Calculated properties

## triclinic W2O3I4 (space group P-1), Te on the I site (site 3 of 3), sublattice concentration 1/16
HSE06 results
remark: doubtful: the moment doesn't fit the electron count, so bands are partly filled on this k-mesh
calculated energy separation between the highest filled and lowest empty states: 0.000 eV
net μ_spin per cell: 2 μ_B
maximum site-projected spin moment: 0.276 μ_B

## monoclinic ScTaS4 (space group P2/m), As on the S site (next to 2 Sc and 1 Ta), sublattice concentration 1/16
HSE06+D3(BJ) results
calculated energy separation between the highest filled and lowest empty states: 0.000 eV